First-principles data

Q: What does r2SCAN+DMFT at 600 K give for LiVPO4 (#62) (double counting: following, bands: r2scan, kelvin: 600)?
A: The magnetic ions' share of the states at the poorer edge of the gap by DMFT, taken as 0 if there is no gap or a wide band sets it is 0.00 %.